DFT results

Crystal & Space group & Functional & Formation enthalpy [eV atom⁻¹] & measured \\
\hline
orthorhombic FeTlSe2 & Fdd2 & r2SCAN+rVV10 & -0.4 & - \\
RhPt7B & I4mm & DFT (r2SCAN) & 0.0 & - \\
rhombohedral PdNa9O5 & R3m & DFT (r2SCAN) & -1.2 & - \\
B3 magnesium sulfide & - & r2SCANh & -1.7 & MgS (Fm-3m): formation enthalpy = -346 kJ/mol (298.15 K) \\